We ran transition-state theory on rev-vdW-DF2//r2SCAN+rVV10 on the reaction O-H* + HfCpCl3 → O-Hf(C5H5)Cl2* + HCl (HfCpCl3 = trichloro(cyclopentadienyl)hafnium) at a full inhibitor layer of (dimethylamino)trimethylsilane (bound by SiMe3(NMe2) + H* → SiC3H9* + C2H7N; 2.5 per nm²) on amorphous HfO2 with 6.7 OH/nm² (10 Pa gas pressure, 1.19 nm² cell) (remark: not checked against measurements; from a constrained structure, not a true saddle; one patch of a glass that a learned potential made; with estimated vibrations) and found that its Arrhenius parameter E_a for the rate constant from the adsorbed state at 250 °C is 1.55 eV and its log10 of the reactive uptake coefficient at 250 °C is -16.6. We ran transition-state theory on r2SCAN+rVV10 on the reaction [C6H6N]* + MoO2Cl2 → Cl* + [C6H6N]MoO2Cl* at a full inhibitor layer of aniline (bound by aniline → C6H6N* + ½ H2; 2.7 per nm²) on bare W(110) (1.48 nm² cell, gas at 10 Pa) (remark: not checked against measurements; no saddle was found; the product can fall back, so it assumes a further step that takes 1 s; the products lie above the transition state; with estimated vibrations) and found that its log10(r_net / s⁻¹) per site at 250 °C, competing reactions neglected is -21.0, its log10(r_net / s⁻¹) per site at 400 °C, competing reactions neglected is -16.3 and its log10(r_net / s⁻¹) per site at 550 °C, competing reactions neglected is -13.3.